{"compound": "monoclinic ordered LaAl0.25Ga0.75", "space_group": "Cm, #8", "method": "CHGNet 0.3.0 (machine-learned potential)", "remark": "doubtful: it relaxed to a cell whose proportions differ from the given one's by over 8%", "min. optical phonon freq. at Γ (imag. as negative) [cm^-1]": 34.59}
{"compound": "tetragonal CaRhSi (calcium rhodium silicide)", "space_group": "P4/nmm, #129", "method": "HSE", "volume per atom [Å3/atom]": 19.8}